compound, symmetry, system, theory, remark, result
cubic perovskite SrSiO3, -, "-1.5% biaxial strain in the (001) plane, other dimensions held", hybrid DFT (HSE06), -, conduction-band effective mass 0.35 m_e
MgNbCo2, Fm-3m, -, DFT (LDA), -, density of states N(E) averaged over approximately EF ± 0.2 eV 1.005 states/eV per atom; average band velocity magnitude at EF 2.313 10⁵ m/s; DOS spin polarization near EF 7.85 %; maximum spin magnetic moment on a single atom 0.127 μ_B
CuFeCl3Br, P1, -, DFT (r2SCAN), -, conduction-band effective mass 5.92 m_e
AgC6F5, Cmcm, +3.38% shear strain between [001] and [100], rev-vdW-DF2, "doubtful: the k-points may have missed a band edge, or a crossing of bands", calculated smallest direct gap 3.330 eV
RuAgP, F-43m, -, SCAN, doubtful: it includes the strain energy of another functional's geometry, enthalpy of formation 0.08 eV/atom
Ti2Mo, C2/m, -, BLYP, -, density of states N(E) averaged over approximately EF ± 0.2 eV 1.185 states/eV per atom
Zr3AlO, Cmcm, -, DFT (r2SCAN), -, average volume per atom 17.2 Å³/atom
H4CdO2F2, C2/m, on the lattice of H4NiO2F2, BEEF-vdW, -, calculated band gap Eg 4.06 eV